First-principles data

Compound; Space group; Functional; Result
CoNi5Ga2; Pbam; r2SCAN meta-GGA; "magnitude of e²qQ/h at the Ga site 1.16 MHz; max. NQR freq. (Ga) 0.588 MHz"
descloizite (lead zinc vanadate hydroxide); -; r2SCAN meta-GGA; "Pb 6s electron count per atom (filled states) 1.9; band center ε_6s − E_VBM of occupied Pb states -5.15 eV; Pb 6p electron count per atom (filled states) 0.8; band center ε_6p − E_VBM of occupied Pb states -3.35 eV; Zn 3d electron count per atom (filled states) 9.9; band center ε_3d − E_VBM of occupied Zn states -4.38 eV"
TlAgTeO3; Iba2; r²SCAN+rVV10; mean atomic volume 17.4 Å^3/atom
Ba2VS4; P21/m; r²SCAN+rVV10; saturation magnetisation μ_0M_s 0.062 T
InNi2Tm4Ge4; C2/m; r2SCAN meta-GGA; density of states at the Fermi energy 0.28 per eV per atom
Mg2Rh5ZnSi2; P4/mbm; r2SCAN meta-GGA; "unscreened Drude ħω_p 2.94 eV; unscreened plasma energy (minimum over polarisation directions) 2.25 eV; lowest-energy plasmon 19.38 eV; negative of the ratio of the real to the imaginary part of the permittivity at 633 nm 0.05; solar absorptivity of the opaque material 44 %; fraction of daylight transmitted by a 10-nm-thick film 29 %"
SnGaMg6; Amm2; r2SCAN meta-GGA; "4s-projected local density of states at the Fermi level per eV per gallium atom 0.096; 4p-projected local density of states at the Fermi level per eV per gallium atom 0.42; 5s-projected local density of states at the Fermi level per eV per tin atom 0.049; 5p-projected local density of states at the Fermi level per eV per tin atom 0.42"
Al5AuLa; P4/mmm; r2SCAN meta-GGA; mean atomic volume 20.1 Å^3/atom
AlZnAgSc; F-43m; r2SCAN meta-GGA; "elastic stiffness constant C11 126 GPa; elastic stiffness constant C12 87.0 GPa; elastic stiffness constant C44 64.0 GPa"
ordered ScAs0.75P0.25; Cmmm; r2SCAN meta-GGA; density of states at the Fermi energy 0.11 per eV per atom
AlCrVC; P-3m1; r2SCAN meta-GGA; "elastic stiffness constant C11 338 GPa; elastic stiffness constant C12 80.6 GPa; elastic stiffness constant C13 76.0 GPa; elastic stiffness constant C33 316 GPa; elastic stiffness constant C44 135 GPa; elastic stiffness constant C14 -7.1 GPa"
bcc terbium; -; r2SCAN meta-GGA; "Im ε_inter at ħω = 3 eV 12; Im ε_inter at ħω = 5 eV 5.6"
ordered Hf0.25Ti0.75Pd3; P4/mmm; r2SCAN meta-GGA; interband ε2 averaged over 800–2500 nm 25
C16H11MnMoO9S2; P-1; r²SCAN+rVV10; "average Bader charge of Mn 0.97 e; average Bader charge of Mo 1.40 e; average Bader charge of H 0.10 e; average Bader charge of C 0.49 e; average Bader charge of O -1.19 e; average Bader charge of S -0.28 e"
LaCo4Sb12; Im-3; r2SCAN meta-GGA; mean atomic volume 22.8 Å^3/atom
Cu3Rh2Sr2; C2/m; r2SCAN meta-GGA; "nearest-neighbour bond length d(Rh–Cu) 2.52 Å; nearest-neighbour bond length d(Sr–Rh) 2.88 Å"
MgTiPd; P4/nmm; r2SCAN meta-GGA; "Vzz at the Mg nucleus -0.05 ×10²¹ V/m²; electric field gradient asymmetry η at the magnesium nucleus 0.00; magnitude of e²qQ/h at the Mg site 0.261 MHz; max. NQR freq. (Mg) 0.078 MHz; Vzz at the Ti nucleus 0.88 ×10²¹ V/m²; electric field gradient asymmetry η at the titanium nucleus 0.00"
ordered Zr0.5Ti0.5Cr2; P-3m1; r2SCAN meta-GGA; "unscreened plasma frequency 2.50 eV; r.m.s. Fermi speed 2.33 ×10⁵ m/s; ρλ 19.4 ×10⁻¹⁶ Ω m²; plasma frequency along the direction where it is lowest 2.42 eV; Drude plasma energy (maximum over directions) 2.65 eV; figure of merit ρλ along the optimal transport axis 17.6 ×10⁻¹⁶ Ω m²"
Y2As; Cmcm; r²SCAN+rVV10; interband ε2 averaged over 800–2500 nm 24
CuCa2Sr; Cmcm; r2SCAN meta-GGA; "CIELAB lightness L* 88; a* (CIELAB colour) -4; b* 13; CIELAB chroma C* 13"
SnYBr5; P21/m; r²SCAN+rVV10; "mean Y Bader volume 14.9 Å³; mean Sn Bader volume 23.2 Å³; mean Br Bader volume 35.5 Å³"
In6Pd3Ca; P21/m; r2SCAN meta-GGA; "unscreened plasma frequency 4.30 eV; r.m.s. Fermi speed 6.44 ×10⁵ m/s; ρλ 18.3 ×10⁻¹⁶ Ω m²; plasma frequency along the direction where it is lowest 3.49 eV; Drude plasma energy (maximum over directions) 5.31 eV; figure of merit ρλ along the optimal transport axis 12.7 ×10⁻¹⁶ Ω m²"
Sr3Pt7Si2; R-3m; r2SCAN meta-GGA; "unscreened plasma frequency 4.47 eV; r.m.s. Fermi speed 6.84 ×10⁵ m/s; ρλ 17.7 ×10⁻¹⁶ Ω m²; plasma frequency along the direction where it is lowest 3.37 eV; Drude plasma energy (maximum over directions) 6.11 eV; figure of merit ρλ along the optimal transport axis 10.1 ×10⁻¹⁶ Ω m²"
Mn2Fe3W(PO4)6; R3; r²SCAN+U; "P 3p electron count per atom (filled states) 1.0; band center ε_3p − E_VBM of occupied P states -6.15 eV; O 2p electron count per atom (filled states) 5.1; band center ε_2p − E_VBM of occupied O states -3.99 eV"